First-principles data

In-Ga-Zn oxide (amorphous, 1:4:1 metal atomic ratio), Ga atom (neighbours O at 1.82, 1.84 and 1.85 Å; nearest metal Zn at 3.04 Å; 1.84 Å from the defect) with the most spin in its sphere at an O vacancy (charge +1; the missing O was bonded to 3 Ga; nearest metals Ga at 1.8 Å, Ga at 2.0 Å, Ga at 2.2 Å, Zn at 2.9 Å and Ga at 2.9 Å) by r2SCAN meta-GGA (remark: a learned potential made the glass; it may ionize in a larger cell; this form is never the stable one in HSE06) -> s-orbital spin population in the atom's PAW sphere 0.100 electrons, spin-up minus spin-down p occupancy of the atom's PAW sphere 0.091 electrons, d-orbital spin population in the atom's PAW sphere 0.006 electrons
gas-phase reaction SiH2I2 → SiHI + HI by PBE0-D3(BJ) (remark: the same calculation in ωB97M-V missed its lab check on main-group barriers; the saddle lies below the separated products) -> activation enthalpy at 298 K (one step) 242.9 kJ/mol, single-step activation entropy at 298 K and 1 bar 35 J/(mol K)
4H-silicon carbide, Fe_Si center, 4H polytype, charge +2, spin 1, on the hexagonal site of Si, about C3v symmetry, nucleus: Fe with 4 C at 1.91 Å, part of the defect and with the most spin by HSE06 hybrid DFT (remark: transition-metal guests' couplings missed their lab check; may be spin-contaminated; the orbital term is left out, and may be large) -> smallest-magnitude eigenvalue of the iron-57 hyperfine A-tensor -7.52 MHz, principal component of the ⁵⁷Fe hyperfine tensor (second largest in magnitude) -7.52 MHz, ⁵⁷Fe hyperfine A-tensor principal value (largest in magnitude) -7.56 MHz, core-polarization contribution to the ⁵⁷Fe isotropic hyperfine coupling constant -46.2 MHz
gas-phase dissociative ionization e⁻ + GeMe2F → GeMeF + CH3⁺ + 2 e⁻ by PBE0-D3(BJ)//ωB97X-D3(BJ) (remark: not checked against measurements) -> thermochemical threshold at 0 K 11.70 eV